At the HISS level, Al on Si's site near the interface of nitrided SiO2 on the polar faces of 4H-SiC (interface 1 of nitrided SiO2 on Si-face 4H-SiC (0001), 0.5 Å into the 4H-SiC) (remark: one site in one model; the same calculation in HSE06 missed its lab check) shows an E(0/-1) − E_V in terms of the 4H-SiC valence band edge of 0.37 eV.